Task: estimate the r2SCAN result for rhombohedral Co9MgLa2 in R3m.
Answer: distance between nearest cobalt atoms 2.36 Å, nearest-neighbour Mg–Co distance 2.94 Å and nearest-neighbour La–Co distance 2.96 Å

Task: estimate the r2SCAN+rVV10 result for Cs4KI5 in I4/mmm.
Answer: nearest-neighbour K–I distance 3.57 Å and nearest-neighbour Cs–I distance 3.73 Å

Task: estimate the r2SCAN result for orthorhombic Zn2CuNi4 in Immm.
Answer: distance between nearest nickel atoms 2.38 Å, nearest-neighbour Ni–Cu distance 2.40 Å and distance between nearest zinc atoms 2.49 Å

Q: What does r2SCAN give for tetragonal Ga4AgPt3La2 in P-4m2?
A: The nearest-neighbour Pt–Ga distance is 2.49 Å, the nearest-neighbour Ag–Ga distance is 2.58 Å and the nearest-neighbour La–Pt distance is 3.31 Å.

Task: estimate the r2SCAN+rVV10 result for monoclinic C7H19IN2 in P21.
Answer: nearest-neighbour H–N distance 1.02 Å, nearest-neighbour C–H distance 1.09 Å and nearest-neighbour H–I distance 2.53 Å

Q: What does r2SCAN+rVV10 give for triclinic PdTlLi2Br6 in P-1?
A: The nearest-neighbour Pd–Br distance is 2.49 Å, the nearest-neighbour Li–Br distance is 2.61 Å and the nearest-neighbour Tl–Br distance is 3.20 Å.

Task: estimate the r2SCAN result for triclinic Au2CuPS4 in P1.
Answer: nearest-neighbour P–S distance 2.07 Å, nearest-neighbour Cu–S distance 2.27 Å and nearest-neighbour Au–S distance 2.30 Å

Task: estimate the r2SCAN+rVV10 result for triclinic C32H36Cl2N4O4Ru in P-1.
Answer: nearest-neighbour H–O distance 0.98 Å, nearest-neighbour H–C distance 1.08 Å, nearest-neighbour C–O distance 1.22 Å, nearest-neighbour N–C distance 1.30 Å, distance between nearest carbon atoms 1.38 Å and nearest-neighbour N–Ru distance 2.07 Å

Task: estimate the r2SCAN result for CaLa2Mg5 in I4/mmm.
Answer: nearest-neighbour Ca–Mg distance 3.24 Å, distance between nearest magnesium atoms 3.24 Å and nearest-neighbour La–Mg distance 3.38 Å

Q: What does r2SCAN+U give for Mg30MnSnO32 in P4/mmm?
A: The nearest-neighbour Mg–O distance is 1.95 Å, the nearest-neighbour Mn–O distance is 2.00 Å and the nearest-neighbour Sn–O distance is 2.26 Å.

Task: estimate the r2SCAN result for monoclinic In3PdMg in P21/c.
Answer: nearest-neighbour Mg–Pd distance 2.80 Å and nearest-neighbour Pd–In distance 2.83 Å

Q: What does r2SCAN give for tetragonal Ga16Co3Zr4 in P4/mmm?
A: The nearest-neighbour Co–Ga distance is 2.31 Å, the distance between nearest gallium atoms is 2.54 Å and the nearest-neighbour Zr–Ga distance is 2.88 Å.

Q: What does r2SCAN give for tetragonal Zn2AgBa5 in I4/mcm?
A: The distance between nearest zinc atoms is 2.46 Å, the nearest-neighbour Ba–Zn distance is 3.43 Å and the nearest-neighbour Ba–Ag distance is 3.62 Å.

Q: What does r2SCAN give for tetragonal Zn6PdCo in P4/mmm?
A: The nearest-neighbour Co–Zn distance is 2.58 Å, the distance between nearest zinc atoms is 2.58 Å and the nearest-neighbour Pd–Zn distance is 2.69 Å.

Task: estimate the r2SCAN result for tetragonal PtPdMg2 in I4/mmm.
Answer: nearest-neighbour Mg–Pd distance 2.73 Å and nearest-neighbour Mg–Pt distance 2.73 Å

Task: estimate the r2SCAN result for rhombohedral AmRa2SbO6 in R-3m.
Answer: nearest-neighbour Sb–O distance 2.01 Å, nearest-neighbour Am–O distance 2.32 Å and nearest-neighbour Ra–O distance 3.05 Å

Task: estimate the r2SCAN+rVV10 result for InSiPo in R-3m.
Answer: distance between nearest silicon atoms 2.50 Å, nearest-neighbour In–Si distance 2.58 Å and nearest-neighbour In–Po distance 2.88 Å

Q: What does r2SCAN give for TiFe3 in P4/mmm?
A: The distance between nearest iron atoms is 2.53 Å and the nearest-neighbour Ti–Fe distance is 2.53 Å.

Task: estimate the r2SCAN result for LiPbYS3 in C2/m.
Answer: nearest-neighbour Li–S distance 2.54 Å, nearest-neighbour Y–S distance 2.71 Å and nearest-neighbour Pb–S distance 2.94 Å

Task: estimate the r2SCAN+rVV10 result for PuTe2Se in Cmcm.
Answer: nearest-neighbour Pu–Se distance 2.94 Å and distance between nearest tellurium atoms 3.02 Å

Q: What does r2SCAN+rVV10 give for orthorhombic AgInSe2 (silver indium selenide) in Pna21?
A: The nearest-neighbour In–Se distance is 2.59 Å and the nearest-neighbour Ag–Se distance is 2.63 Å.

Task: estimate the r2SCAN result for monoclinic Au2AgCu2Pd2 in C2/m.
Answer: distance between nearest copper atoms 2.62 Å, nearest-neighbour Cu–Au distance 2.64 Å, nearest-neighbour Pd–Cu distance 2.68 Å and nearest-neighbour Cu–Ag distance 2.72 Å

Q: What does r2SCAN give for rhombohedral RhSc3Li3O8 in R-3m?
A: The nearest-neighbour Rh–O distance is 2.02 Å, the nearest-neighbour Sc–O distance is 2.09 Å and the nearest-neighbour Li–O distance is 2.18 Å.

Task: estimate the r2SCAN+rVV10 result for monoclinic Ga2EuBr8 in C2/m.
Answer: nearest-neighbour Ga–Br distance 2.30 Å and nearest-neighbour Eu–Br distance 2.98 Å